{"formula": "rhombohedral LaAlO3", "sg": "R-3c", "case": "Ru on La's site", "xc": "DFT (r2SCAN)", "remark": "this charge state isn't settled", "r_min(Ru–O), charge state q = +3 [angstrom]": 1.66, "off-center distance of the Ru dopant, charge state +3 [angstrom]": 0.80}
{"formula": "Dy2O3", "sg": "Ia-3", "case": "interstitial Ru", "xc": "DFT (r2SCAN)", "r_min(Ru–O), charge state q = +5 [angstrom]": 1.98, "r_min(Ru–O), charge state q = +4 [angstrom]": 1.98, "r_min(Ru–O), charge state q = +3 [angstrom]": 2.11, "r_min(Ru–O), charge state q = +2 [angstrom]": 2.17, "r_min(Ru–O), charge state q = +1 [angstrom]": 2.20, "r_min(Ru–O), charge state q = 0 [angstrom]": 2.39}